crystal & symmetry & case & theory & volume [Å³/atom] \\
\hline
Sb3AlP4 & Pmm2, orthorhombic & - & GGA-PBE & 22.7 \\
Cu2RhNiAl4 & Pmm2, orthorhombic & - & GGA-PBEsol & 12.7 \\
HfScN2 & P4/mmm, tetragonal & 3:3 superlattice & LDA & 11.0 \\
Co2AgPd & P-6m2 & 1 + 1 superlattice & EAM (force field) & 13.7 \\